Calculated properties

| compound | space group | case | theory | remark | result |
|---|---|---|---|---|---|
| amorphous 5:1:3 indium-gallium-zinc oxide | - | O atom (bonded to 2 In and 2 Zn; 2.88 Å from the defect) at an O vacancy (charge 0; the missing O was bonded to 3 In and 1 Zn; nearest metals In at 1.7 Å, In at 1.8 Å, In at 2.7 Å, Zn at 2.7 Å and In at 3.6 Å) | DFT (r2SCAN) | not checked against measurements; a learned potential made the glass; with the core hole its sign may differ | ΔE_B(O 1s, initial state) with respect to the pristine-film O average 0.22 eV; ΔE_B(O 1s, initial state) with respect to the same site in the defect-free cell 0.00 eV |
| cyclo[C(CH2CH3)(O)CHCCHCH]_ad + O_ad → cyclo[C(CH2CH3)(O)CCCHCH]_ad + OH_ad on the (211) surface of Rh | - | - | harmonic transition-state theory on r2SCAN+rVV10//rev-vdW-DF2 | the same calculation in rev-vdW-DF2 missed its lab check on barriers; the slab's lower magnetic state isn't used | log10 of the forward rate constant in s⁻¹ at 200 °C, per site at unit coverages 3.4; log10 of the forward rate constant in s⁻¹ at 300 °C, per site at unit coverages 5.1; log10 of the forward rate constant in s⁻¹ at 400 °C, per site at unit coverages 6.3; log₁₀(k_−1/s⁻¹), reverse step, per site with θ = 1 for each reacting adsorbate, T = 300 °C 1.1 |
| OZn | P63mc | wurtzite, (0001)[1-100] shear, all other stress components relaxed | DFT (r2SCAN) | - | minimum eigenvalue of the acoustic tensor at 31.5% shear strain 4.6 GPa |
| polar orthorhombic (space group No. 29, Pca2_1) HfO2 containing Mo on 6.25% of cation sites and compensating cation-site vacancies on 3.12% of cation sites | - | 0 GPa, one Hf29Mo2O64 quasirandom supercell, lowest of the unconstrained ferroelectric switching paths found, 32 formula units | DFT-PBEsol | not checked against measurements; the saddle is unconfirmed | barrier height for polarization switching 42.7 meV per formula unit |
| rutile polymorph of TiO2 | - | coherent (001) epitaxy on SnO2, no misfit relaxation, film symmetry I-4 | r2SCAN+rVV10 | not checked against measurements | computed band-gap energy 2.4 eV |
| SiBr4 adsorbed on Ru(0001)-(2×2)-O with 0.25 ML O in hcp hollows | - | non-dissociative adsorption, θ = 0.99 nm⁻² | vdW-DF2 | not checked against measurements; at best metastable, as a reacted form is lower in r2SCAN+rVV10 | adsorption energy, defined as E(adsorbate/surface) − E(surface) − E(free adsorbate) -0.95 eV |
| AlMe3 adsorbed on bare Pt(111) | - | non-dissociative adsorption, θ = 0.94 nm⁻² | RPA@PBEsol//r2SCAN+rVV10 | not checked against measurements; counts from the monomer, though the vapour can be largely dimers; at best metastable, as a reacted form is lower in r2SCAN+rVV10 | adsorption energy, defined as E(adsorbate/surface) − E(surface) − E(free adsorbate) -0.36 eV |
| an extra Mo atom in amorphous GeSe2 | - | charge +1, Fermi level at mid-gap, mean over cells' lowest sites | r2SCAN+rVV10 on r2SCAN geometries | not checked against measurements; a learned potential made the glass; the guest binds to a flaw of the glass in some cells; the glass settled further in some cells | insertion energy relative to bulk Mo 0.11 eV; solution energy relative to a free molybdenum atom -5.88 eV |
| amorphous HfO2 with 6.7 OH per nm² | - | reaction [C6H5S]* + Hf(NMe2)4 → NMe2* + [C6H5S]Hf(NMe2)3 (Hf(NMe2)4 = tetrakis(dimethylamido)hafnium) at a full inhibitor layer of benzenethiol (bound by PhSH + OH* → C6H5S* + H2O; 4.2 per nm²), 1.19 nm² cell, gas at 10 Pa | transition-state theory on optB88-vdW//r2SCAN+rVV10 | not checked against measurements; from a constrained structure, not a true saddle; one patch of a glass that a learned potential made; with estimated vibrations | log10 of the net rate per site in s⁻¹ at 150 °C, for this reaction in the absence of competing ones -26.5; log10 of the net rate per site in s⁻¹ at 250 °C, for this reaction in the absence of competing ones -22.9; log10 of the net rate per site in s⁻¹ at 350 °C, for this reaction in the absence of competing ones -20.5 |
| gas-phase reaction [GaMe2(OAc)]2 → 2 GaMe2(OAc) | - | - | a collision-limit estimate on ωB97M-V//PBE0-D3(BJ) | not checked against measurements | log10 of an upper bound on the high-pressure rate constant in s⁻¹ at 200 °C 10.7; log10 of an upper bound on the high-pressure rate constant in s⁻¹ at 300 °C 12.3 |
| α-cristobalite SiO2(101) with 4.9 Si-CH3 per nm² | - | band of the antisymmetric C-H stretch of CH3 bonded to Si (16 modes per cell), A_cell = 1.6 nm² | r2SCAN+rVV10 | not checked against measurements | IR band intensity per simulation cell (electric field along the surface normal) 2.0 km/mol |
| Mn substituting for Mo adjacent to V_Se in free-standing monolayer 2H-MoSe2 | - | - | dielectric-dependent range-separated hybrid r2SCAN | such values missed their lab check | ε(+/0) − E_v 0.51 eV; E_c − ε(+/0) 1.93 eV; defect level ε(+1/0) with respect to the vacuum level -5.48 eV; ε(0/-) − E_v 1.53 eV; E_c − ε(0/-) 0.90 eV; defect level ε(0/-1) with respect to the vacuum level -4.45 eV |
| beta-Si3N4 | P63/m | S on N's site, on the N site with 3 Si neighbours at a mean 1.74 Å, net spin 0 μB at charge -1 and 1 μB at charge -2, in a metastable form at charge -1 | HISS | it has rearranged away from the named sites; one charge is never the lowest (negative U); this method missed its lab check | ε(-/2-) − E_v 5.00 eV; E_c − ε(-/2-) 1.62 eV |
| Ge | Fd-3m | ISF lying in the (111) plane, normal strain of +3% across the plane (positive = tensile), σ_⊥ held at the resulting value and its work included | DFT (r2SCAN) | - | dilatation normal to the fault plane 0.019 Å |
| 4H-CSi | - | phosphorus interstitial | DD-RSH-CAM | a lower state may be missing; a further charge may be stable; this method missed its lab check | maximum stable charge state, q_max 3 e; minimum stable charge state -1 e |
| gaseous BN | - | name: boron mononitride | CCSD(T)//ωB97X-D3(BJ) | - | adiabatic IE 11.29 eV; adiabatic electron affinity E_ea 3.12 eV |
| electron-induced heterolytic cleavage HfOI2 → HfI2⁺ + O⁻ in the gas phase | - | - | r2SCAN-D4//ωB97X-D3(BJ) | not checked against measurements | thermochemical onset at 0 K 13.24 eV |
| pristine Cu(111) against a methylated amorphous SiO2 model of SiOCH bearing 2.8 Si-CH3 and 1.4 OH groups per nm² | - | initial uptake of bis(ethylcyclopentadienyl)ruthenium after the inhibitor methanethiol (100 Pa; a full layer wherever it stays), precursor pressure of 10 Pa | transition-state theory on optB88-vdW//r2SCAN+rVV10 (no better than guessing on published processes) | r2SCAN+rVV10 missed its lab check on sticking probabilities; first steps on ideal surfaces, not a film's selectivity; one patch of a glass that a learned potential made; the limits are for a further step that takes 1 s or no time; the slab may have a lower form; this approach missed its lab check on selectivity | lower bound on log10 of the ratio of uptake rates, Cu(111) to SiOCH, at 150 °C -3.1; upper limit of log10 of the uptake rate on Cu(111) over that on SiOCH at 150 °C 2.2 |
| the gas-phase ion-pair formation e⁻ + GaMe2(O2CH) → GaMe2⁺ + O2CH⁻ + e⁻ | - | - | ωB97M-V//ωB97X-D3(BJ) | not checked against measurements | thermochemical onset at 0 K 7.51 eV |
| aqueous cleavage of the Ti-N bond of Ti(OH)3-NHTi(OH)3 (a cluster model of the oxidised surface of a nitride of Ti) by oxalic acid | - | explicit solvation by 3 further H2O, 1 mol dm⁻³ etchant, mechanism in which the metal first coordinates the new ligand | PBE0-D3(BJ)/SMD//B3LYP-D4 | this method missed its lab check; rough, as its top isn't a saddle; the metal has fewer neighbors than in many solids, so may react far more easily than its film; the metal may hold too few waters; ωB97M-V's barriers on metals are below measured ones; forms with a further bridge, which can be much lower, were left out | Δ‡G at 25 °C (greatest increase from the reactants or any preceding local minimum) 62.1 kJ mol⁻¹; log₁₀(k_TST/s⁻¹) per bond (25 °C, [etchant] = 1 M) 1.9 |
| gaseous WCl5(OEt)⁻ | - | doublet, anion of: pentachloro(ethoxo)tungsten | ωB97X-D3(BJ) | - | Hirshfeld charge q(W) 0.49 e; least positive Hirshfeld charge at a single Cl center -0.30 e; maximum Hirshfeld partial charge among the Cl atoms -0.24 e; Hirshfeld group charge q(OEt) -0.10 e; net Hirshfeld spin population at the W site 0.78; lowest Hirshfeld spin population on a single Cl atom 0.00 |
| gas-phase dissociative electron attachment e⁻ + SiEt2 → SiEt + C2H5⁻ | - | - | ωB97M-V//ωB97X-D3(BJ) | not checked against measurements | thermochemical onset at 0 K 3.28 eV |
| amorphous HfO2/amorphous InGaZnO4 heterostructure | - | Zn atom (bonded to 4 O at 1.93 to 2.19 Å; 0.1 Å into the amorphous HfO2 from the interface) in a stack | r2SCAN ΔSCF on HSE06 geometries | atoms' shifts narrowly missed their lab check; one small model of the interface; the band offset between the layers probably has the wrong sign | Zn 2p CLS vs. mean BE inside a-InGaZnO4 -0.65 eV |
| Si2Ta | P6222 | ruthenium-on-tantalum substitution | PBEsol on r2SCAN geometries | not checked against measurements | Ru impurity formation energy, referenced to bulk Ru and bulk Ta 0.71 eV |